Task: estimate the RPBE//rev-vdW-DF2 result for the reaction Me-amd* → CH3NC(CH3)NCH2* + H* on Ni/Si-terminated NiSi(010) (axes b < a < c) (Me-amd: N,N'-dimethylacetamidinate) (remark: not checked against measurements).
Answer: reaction energy (each species adsorbed separately) -0.20 eV

Task: estimate the RPBE//rev-vdW-DF2 result for the reaction HfCp2Cl2* + SiH3* → HfCp2Cl* + SiH3Cl* on Si-terminated HfSi(210) (axes b < c < a) (remark: this method puts whole depositions too far uphill).
Answer: reaction energy (each species adsorbed separately) 0.90 eV

Q: What does r2SCAN+rVV10//rev-vdW-DF2 give for RhCl(PF₃)₂(ads) → Rh(PF₃)₂(ads) + Cl(ads) on the Rh(100) surface (remark: this method puts whole depositions too far uphill; a bond is so stretched that an adsorbate may be little more than its pieces; a ligand is bound by another atom than usual)?
A: The reaction energy (each species adsorbed separately) is -0.57 eV.

Q: What does rev-vdW-DF2//r2SCAN+rVV10 give for the reaction SiH2Cl* → SiHCl* + H* (decomposition of an adsorbed fragment; the group's H moves to a surface Si atom that is three or more bonds from its site, and its Si atom bonds to a surface Si atom that is two bonds from its site) at the two atoms of one dimer (Si-SiH2Cl and Si-Cl) on otherwise clean Si(001)-2×1, strained by +3.0% in its plane (2.51 nm² cell) (remark: not checked against measurements; a bare dimer is flat rather than buckled in some state; on this stretched face a flat dimer may be lower; the reference surface relaxed to a lower form)?
A: The reaction energy is -0.69 eV and the reaction energy (to the product, at the best site found) is -0.56 eV.

Q: What does r2SCAN+rVV10 give for the reaction Al(CH3)2* → AlCH3* + CH3* (decomposition of an adsorbed fragment; the group's CH3 moves to a surface Ge atom that is three or more bonds from its site, and its Al atom bonds to a surface Ge atom that is two bonds from its site) at the two atoms of one dimer (Ge-Al(CH3)2 and Ge-CH3) on otherwise adsorbate-free Ge(001)-(2×1) (2.56 nm² cell) (remark: not checked against measurements)?
A: The reaction energy (to the product, at the best site found) is -0.66 eV.

Q: What does r2SCAN+rVV10//rev-vdW-DF2 give for cyclo[CCHCHCH(O)CHCH](ads) + O(ads) → cyclo[CCCHCH(O)CHCH](ads) + OH(ads) on Ir(100) (remark: not checked against measurements)?
A: The reaction energy (each species adsorbed separately) is -0.06 eV.

Q: What does rev-vdW-DF2 give for ligand dissociation Ru(CH₃NC(CH₃)NCH₂)* → Ru* + CH₃NC(CH₃)NCH₂* on the mixed Al/Ru-terminated (110) face of RuAl (remark: this method puts whole depositions too far uphill)?
A: The reaction energy (each species adsorbed separately) is 0.12 eV.

Q: What does optB88-vdW//rev-vdW-DF2 give for H₂ dissociation (H₂* → 2 H*) on Mo(110) with 1.7 preadsorbed acac ligands per nm² (1.75 nm² cell, acac: acetylacetonate) (remark: not checked against measurements; the search may have missed a lower arrangement of the layer)?
A: The reaction energy (each species adsorbed separately) is -1.11 eV.